First-principles data

DFT (r2SCAN) run on AuIn3Sr4N4 in I4mm, ε_biax = -0.75% in the (001) plane finished: strain normal to the (001) plane = 0.434 %
MACE-MPA-0 (machine-learned potential) run on Ti2ZrHfAs2 in Cmcm finished: bulk modulus = 161 GPa
DFT (r2SCAN) run on Rh3Cr in Pm-3m, uniaxial strain ε = +3.6% along [111] finished: lattice constant a = 3.822 Å, density = 10.74 g/cm³, mean distance to the nearest neighbour = 2.665 Å, shortest distance from Cr to its first shell of neighbours = 2.665 Å, longest distance from Cr to its first shell of neighbours = 2.740 Å, mean transverse strain = -0.564 %
B3PW91 run on Au2MgF8 in I422 finished: calculated band gap = 4.1 eV